Computed values

Q: What does r2SCAN on r2SCAN+rVV10 geometries give for a free-standing (101) slab of tetragonal (P42/nmc) Hf0.5Zr0.5O2 with 6 cation layers (indexed on a 3.6 × 3.6 × 5.2 Å cell, Hf and Zr in alternate planes, bare, doped with 2 Gd for Hf and 1 O vacancy per 45 Å² cell, dopants in the second cation layer) (remark: the same calculation in r2SCAN+rVV10 missed its lab check; the doped film is only metastable with the dopants in the middle)?
A: The segregation energy E_seg relative to the centre of the film (negative if favourable) is -0.511 eV per Gd.